crystal & symmetry & theory & width of the hyperbolic frequency range [eV] & ⟨ε2^inter⟩ (800–2500 nm) \\
\hline
Ta3Ag & Cmmm, No. 65 & r²SCAN & 0.00 & 47 \\
Sr3MgPd8 & R3m, No. 160 & r²SCAN & 0.00 & 33 \\
Ni5Zn2Ge & I4/mmm, No. 139 & r²SCAN & 0.00 & 39 \\
Zr3NiPt2Zn3 & P-62m & r²SCAN & 0.00 & 39 \\
Mg2In8Bi & P4/mmm & r²SCAN & 0.00 & 83 \\
Mg3Ni2Ag & P4/mmm & r²SCAN & 0.00 & 34 \\
LaRh3Sn2 & P6/mmm, No. 191 & r²SCAN & 0.00 & 31 \\
YAl2Ge2 & P-3m1, No. 164 & r²SCAN & 0.51 & 16 \\
Ca3Al2 & C2/c & r²SCAN & 0.00 & 34 \\
ordered Mg3Ga0.5Al0.5 & Amm2, No. 38 & r²SCAN & 0.00 & 80 \\
Mo2CoPt & Pmmm, No. 47 & r²SCAN & 0.00 & 65 \\
La3Mg4Ni4 & Immm, No. 71 & r²SCAN & 0.00 & 49 \\